DFT results

| Crystal | System | Method | Remark | Result |
|---|---|---|---|---|
| Al_4 on clean RuO2(110) | lowest-energy flat-lying configuration | DFT-PBEsol | the slab's magnetism may be an artefact | shortest Al-Al distance within the cluster 2.63 Å; shortest distance to a surface O atom 1.75 Å; net Bader charge on the cluster 6.30 e; net Hirshfeld spin moment on the cluster 0.0 μB; adhesion energy against the free cluster frozen in this shape (positive if bound) 14.09 eV |
| Al_3 on clean TaC(100) | lowest-energy flat-lying configuration | r2SCAN+rVV10 | - | shortest Al-Al distance within the cluster 2.99 Å; shortest distance to a surface C atom 1.99 Å; net Bader charge on the cluster 1.83 e; net Hirshfeld spin moment on the cluster 0.0 μB; adhesion energy against the free cluster frozen in this shape (positive if bound) 7.85 eV |
| cluster of 2 aluminum atoms on the otherwise adsorbate-free (110) face of rutile TiO2 | lowest-energy flat-lying configuration | r2SCAN+rVV10 | an atom lies within the surface; the lowest form lies wholly beneath the top layer; depends on the slab's thickness | shortest Al-Al distance within the cluster 2.97 Å; shortest distance to a surface O atom 1.79 Å; net Bader charge on the cluster 5.15 e; net Hirshfeld spin moment on the cluster 0.0 μB; adhesion energy against the free cluster frozen in this shape (positive if bound) 8.45 eV |